Calculated properties

| Crystal | Space group | Case | Method | Remark | Result |
|---|---|---|---|---|---|
| clean wurtzite ZnO(10-10) | - | F atom (bonded to 2 Zn of the surface) of the adsorbed product of the step WF6 → WF5* + F*, at a coverage of 0.75/nm² | HSE06 ΔSCF on r²SCAN+rVV10 geometries | its lab check passed, but had no case like this; the product may have lower forms | binding energy Eb of the fluorine 1s level with respect to the vacuum level of the surface without adsorbates (calibrated to one measured line) 688.87 eV |
| reactant complex of the gas-phase oxidative addition Ir(EtCp)(CO) + SiH2Cl2 → Ir(SiH2Cl)(EtCp)Cl(CO) | - | triplet electronic state | ωB97X-D3(BJ) | - | length of the Si–Cl bond that is cleaved in the reaction 2.24 Å; Mayer bond index of the Si-Cl bond that the reaction cleaves 0.80; r(Ir–Si) for the bond made in the reaction 2.37 Å; Mayer bond order of the new Ir–Si bond made by the reaction 0.69; r(Ir–Cl) for the bond made in the reaction 2.86 Å; Mayer bond order of the new Ir–Cl bond made by the reaction 0.25 |
| CuI* → Cu* + I* on θ-CuAl2(001) terminated by Al, CH3CH(CH2)CH3-precovered at 3.4 per nm² | - | slab area 1.46 × 10⁻¹⁴ cm² per cell | RPBE//rev-vdW-DF2 | this method puts whole depositions too far uphill; the surface itself rearranges | reaction energy with each species adsorbed separately -0.39 eV |
| adsorbed CHNH on the Al/Cu-terminated (001) facet of the η2 phase of CuAl (lattice parameters a > c > b) | - | - | r²SCAN+rVV10//rev-vdW-DF2 | the same calculation in rev-vdW-DF2 missed its lab check | reaction energy to form it from the gases CH4, NH3 and H2 1.15 eV |
| amorphous In-Ga-Zn-O (In:Ga:Zn = 2:3:1) | - | Ga atom (bonded to 4 O at 1.82 to 1.88 Å) (the lower in coupling of 2 such), pristine, quenched model 8 | HSE06 on r²SCAN geometries | such values missed their lab check; a learned potential made the glass | quadrupole interaction constant C_Q of the ⁷¹Ga nucleus -16.1 MHz |
| the aqueous cleavage of the B-O bond of B(OH)F-OSi(OH)3 (a cluster model of borosilicate glass) by OH⁻ with N(CH3)4⁺ | - | 3 further explicit waters, etchant at 1 mol/L, its parts already together, an alternative to the lowest path found, associative path | PBE0-D3(BJ)/SMD//B3LYP-D4 | this method missed its lab check | Gibbs free energy barrier at 25 °C (largest rise from the reactants or any preceding minimum) 69.6 kJ/mol |
| shorted metal-ferroelectric-metal structure of Pca2_1 Hf0.5Zr0.5O2(001) with W(110) as top and bottom electrodes | - | 8 cation monolayers, ordered alloy, bcc W electrodes strained to the film's in-plane lattice, abrupt single-domain, P up relative to a cubic fluorite reference, one H added between cation planes 5 and 6 numbered from the bottom, 1 per 79 Å², neutral supercell | r²SCAN+rVV10 | not checked against measurements | shortest relaxed H–O distance from the added H 0.97 Å; shortest relaxed H–Hf distance from the added H 2.42 Å |
| AlN, layered hexagonal, buckling suppressed by constraint, cation-site dopants Ga (8.33%) and Y (8.33%) | - | unstressed, disorder represented by a single Al40Ga4Y4N48 quasirandom cell | HSE06 on r²SCAN+rVV10 geometries | not checked against measurements | VBM relative to wurtzite, aligned at the anions 0.93 eV; CBO with respect to the wurtzite phase (anion-aligned, positive if higher than in wurtzite) 0.16 eV |
| dissociation of adsorbed Si(CH3)3(N(C(CH3)(NCH3))(CH3)) into adsorbed Me-amd and adsorbed Si(CH3)3 on Co(0001) | - | Me-amd: N,N'-dimethylacetamidinate | harmonic transition-state theory on RPBE//rev-vdW-DF2 | - | log10 of the reverse rate constant in s⁻¹ at 300 °C, per site at unit coverages -8.5; log10 of the reactive uptake coefficient per gas-surface collision at T = 300 °C -29.0 |
| (001)-oriented monoclinic P21/c ZrO2 between two O-ended IrO2(100) electrodes, short-circuited | - | 8 cation planes thick, clamped to the polar phase's lattice, twofold axis a along the polar phase's long axis, rutile IrO2 strained to fit the film, single domain | LDA on r²SCAN+rVV10 geometries | not checked against measurements; an electrode reconstructed; an electrode reconstructed in the reference capacitor; an interface reacted in the reference capacitor; the film didn't stay polar in the reference capacitor | energy relative to the same capacitor with a film that started polar 48 meV per formula unit |
| Si(111), with one F on each top Si atom, after adsorbing 1.7 F per nm² | - | 1.15 nm² cell | r²SCAN+rVV10 | a rebuilt layer, which a real surface needn't reach; from a provisional projection | ICOHP_avg,before of retained Si–Si back bonds for surface Si that ends up bonded to 1 added F -5.69 eV; back-bond strength as mean ICOHP after modification, intact Si–Si bonds of surface Si bonded to 1 added F -5.85 eV |
| AlGa3P4 | No. 215 | Co on the Al site, atomically ordered alloy | r2SCAN meta-GGA | - | m_loc(Co), q = -1, PAW-sphere projection 2.15 μB; m_loc(Co), q = -2, PAW-sphere projection 1.69 μB |
| SiO2 on (110) silicon | - | Si atom (bonded to 3 O at 1.58 to 1.62 Å and 1 Cl at 2.01 Å; bonded to the added Cl; 4.2 Å into the amorphous SiO2 from the interface) at a Si dangling bond (backed by three O) with added Cl (charge 0; 4.6 Å into the amorphous SiO2 from the interface) in a stack | PBEsol ΔSCF on HSE06 geometries | atoms' shifts narrowly missed their lab check; one small model of the interface; the frozen core made Si's shifts 12% too large in test molecules | Si 2p BE shift vs. the same atom without the defect 0.49 eV; initial-state contribution to the Si 2p core-level shift relative to the same atom without the defect 0.65 eV; Si 2p chemical shift due to final-state effects, relative to the same atom in the defect-free system -0.16 eV |
| cubic diindium trioxide | - | Ge on the In site neighboring Zn on the In site, charge +1, spin 1/2, on the In site with 6 O at a mean 2.18 Å and the In site with 6 O at a mean 2.19 Å, about C1 symmetry, nucleus: In with 6 O at 2.11 to 2.43 Å, 2.43 Å from the atom with the most spin | HSE06 hybrid DFT | a lower, rearranged state exists; the isotropic part lacks core polarization | isotropic part of the ¹¹⁵In hyperfine interaction -212 MHz; b(¹¹⁵In) (A∥ = a + 2b) 2.47 MHz |
| intermediate no. 3 in the aqueous HF reaction that cleaves the Si-O bond of SiF3-OSi(OH)3, a SiO2 cluster model | - | 6 further explicit waters, etchant at 1 mol/L, associative path; at this point: adduct | ωB97M-V/SMD//B3LYP-D4 | - | Si–O(leaving group) Wiberg bond index 0.39; intrinsic atomic orbital (IAO) charge on the Si center 1.99 e; partial charge on the leaving oxygen from intrinsic atomic orbital analysis -0.86 e |
| rutile MgF2 | P42/mnm | Ag on Mg's site | r2SCAN meta-GGA | this charge state isn't settled | d_min(Ag–F), q = -1 2.24 Å; displacement of Ag from the lattice site in charge state -1 0.03 Å |
| one F atom on freestanding N-doped porous graphene (one C₆ ring removed, N substituting for the 6 rim atoms) | - | in its as-landed position | RPBE-D3(0) on r²SCAN+rVV10 geometries | - | total m_spin 0.85 μB |
| the reaction CoCp(CO)2* → CoCp(CO)* + CO* on Si-terminated CoSi2(111) precovered with 2.7 N(CH3)2 per nm² | - | 1.49 nm² cell | rev-vdW-DF2 | - | cobalt-carbon distance in the activated complex (bond being broken) 2.91 Å; magnitude of the imaginary vibrational wavenumber at the saddle point, slab kept rigid 61 cm⁻¹; net adsorbate charge at the transition state from Bader analysis -0.61 e; ΔE_ZPE‡ for the forward reaction -0.03 eV |
| SrF2 | Fm-3m | fluorite-type structure, in shear on (001) along [100], other stresses relaxed | r2SCAN meta-GGA | - | strain perpendicular to the slip plane at a shear strain of 21% 1.1 %; strain perpendicular to the slip plane at a shear strain of 24.5% 1.7 % |
| PtAl2 (platinum dialuminide) | No. 225 | Hf on the Al site | r2SCAN meta-GGA | not checked against measurements | solution energy of Hf relative to bulk Hf and bulk Al 0.39 eV |
| gaseous AlHBr2 | - | name: dibromohydridoaluminium | binary-encounter-Bethe (BEB) theory on G0W0 levels//ωB97X-D3(BJ) | not checked against measurements | total electron-impact ionization cross section at 100 eV 10.7 Å²; total electron-impact ionization cross section at 200 eV 7.90 Å²; total electron-impact ionization cross section at 500 eV 4.36 Å²; total electron-impact ionization cross section at 1000 eV 2.57 Å² |
| BN | F-43m | Si on B's site next to a vacancy of B, in its lowest form at each charge | HSE06 hybrid DFT | not checked against measurements | Ω_rel for q = -2 with EF at the valence-band maximum 9.1 Å^3; relaxation volume of the defect with charge -2, electron chemical potential at the CBM 8.0 Å^3; minimum dE_f/dε over defect orientations for biaxial tensile strain in the (001) plane, q = -2, EF at the VBM -382 meV/%; max. slope of formation energy vs. (001) biaxial tensile strain across orientational variants of the defect, q = -2, EF = VBM -307 meV/%; minimum ∂E_form/∂ε over orientations, uniaxial tension along [110] with lateral relaxation, charge state -2, Fermi level at Ev -215 meV/%; max ∂E_form/∂ε for [110] uniaxial stress, tension positive, maximum taken over orientations, charge state q = -2, εF = VBM -125 meV/% |
| amorphous Ga-Zn oxide (Ga:Zn = 1:2) | - | O atom (bonded to 1 Ga and 2 Zn; to 1 Ga and 3 Zn without the defect; 3.24 Å from the defect) at interstitial H (charge -1; as a hydroxyl; nearest metals Ga at 2.5 Å, Zn at 2.6 Å, Zn at 2.7 Å, Zn at 2.8 Å and Ga at 2.8 Å) | HSE06 on r²SCAN geometries | such values missed their lab check; a learned potential made the glass; metals trap two of the electrons, and in HSE06 such forms are almost never as stable as charge +1; the sign means little, as η is near 1 | NQCC C_Q for ¹⁷O -5.13 MHz |
| zinc-blende gallium monoarsenide | No. 216 | O on the As site neighboring a vacant As site, N↑ − N↓ equivalent to 1 μB at q = -1 and 0 μB at q = -2, higher-lying local minimum at q = -1 | HSE06 hybrid DFT | one charge is never the lowest (negative U); the same atoms are lower as another defect; one vibration describes it poorly; such barriers missed their lab check, and real ones can be far lower | classical electron trapping barrier from configuration-coordinate potential energy curves, defect charge -1 before capture 0.04 eV; Marcus-theory energy barrier to electron capture, initial charge -1 0.01 eV; Marcus activation energy for hole capture by the defect in charge state -2 0.21 eV |
| α-quartz SiO2 | P3221 | Zr on Si's site next to interstitial O, net spin 2 μB at charge +2 and 1 μB at charge +1 | HISS | it has rearranged away from the named sites; one vibration describes it poorly; from an extrapolated curve; such values missed their lab check | Huang–Rhys factor in charge state +2, starting from the geometry of charge state +1 84 |
| single Ru adatom at a close-packed step of Pd(100) | - | - | transition-state theory on r²SCAN+rVV10 with PBEsol's prefactor | this method missed its lab check on barriers; the adatom is metastable, as it's lower once it enters or rearranges the surface; the slab's magnetism may be an artefact | terrace site-to-site jump frequency per path at 25 °C 1.2e-07 s⁻¹; terrace site-to-site jump frequency per path at 100 °C 0.00094 s⁻¹; terrace site-to-site jump frequency per path at 250 °C 27 s⁻¹; terrace site-to-site jump frequency per path at 400 °C 7900 s⁻¹ |
| HfZrO4 (hafnium zirconate) | No. 7 | Mg on the Hf site neighboring Si on the Hf site, polar orthorhombic phase, Hf and Zr in alternate (001) planes, charge -1, spin 1/2, about C1 symmetry, nucleus: O with 2 Hf at 2.08 to 2.15 Å, 1 Zr at 2.20 Å and 1 O at 2.34 Å, 2.34 Å from the atom with the most spin | r²SCAN on HSE06 geometries | this charge is never the stable one; in a test radical the isotropic part was over 25% off the all-electron value | isotropic ¹⁷O hyperfine constant A_iso -50.9 MHz; axial component of the ¹⁷O hyperfine tensor, (A∥ − A_iso)/2 -39.0 MHz |
| reaction Ir(MeCp)(chd)* → Ir(MeCp)* + chd* on Ir(211) precovered with 1.6 (MeCp) per nm² | - | 1.82 nm² cell, chd: 1,3-cyclohexadiene | optB88-vdW//rev-vdW-DF2 | the same calculation in rev-vdW-DF2 missed its lab check on clean surfaces' barriers; the clean surface's value is doubtful | ΔΔE_TS (covered − clean, each vs. gas phase) 2.48 eV |
| gaseous Cu(hfac)2 | - | name: bis(hexafluoroacetylacetonato)copper | ωB97M-V//ωB97X-D3(BJ) | not checked against measurements; the double hybrid and the other functionals disagree | EA_vert 2.03 eV |
| wurtzite aluminium nitride | - | Ge on the Al site neighboring Ti on the Al site, charge -2, atom: Ge with 3 N at 1.99 to 2.10 Å and 1 Ti at 2.40 Å, part of the defect | HSE06 ΔSCF on r²SCAN geometries | such values missed their lab check | Ge 2p core-level binding energy shift relative to substitutional Ge on the Al site in charge state +1 -3.41 eV |
| m-hafnium(IV) oxide | - | Ba on the Hf site neighboring a H interstitial, charge 0, spin 1/2, about C1 symmetry, nucleus: O with 3 Hf at 2.00 to 2.88 Å, 1 O at 2.04 Å and 1 Ba at 2.44 Å, 2.04 Å from the atom with the most spin | HSE06 hybrid DFT | this charge is never the stable one | principal component of A(¹⁷O) with the smallest absolute value 3.29 MHz; intermediate-magnitude principal value of the ¹⁷O hyperfine tensor 4.95 MHz; largest-magnitude principal value of the ¹⁷O hyperfine tensor -212 MHz; core-polarization contribution to the ¹⁷O isotropic hyperfine coupling constant 61.7 MHz |
| gas-phase ion-pair formation e⁻ + Ti(NMe2)3(O2CH) → Ti(NMe2)3⁺ + O2CH⁻ + e⁻ | - | - | ωB97M-V//ωB97X-D3(BJ) | not checked against measurements | thermochemical reaction threshold ΔE(0 K) 7.19 eV |